CF2 adsorbed on the α-quartz SiO2(0001) surface bearing 9.7 F atoms per nm², coverage 0.70 per nm², intact; ωB97M-V//r2SCAN+rVV10 (remark: not checked against measurements; at best metastable, as a reacted form is lower in r2SCAN+rVV10); E_slab+ads − E_slab − E_ads,free -0.23 eV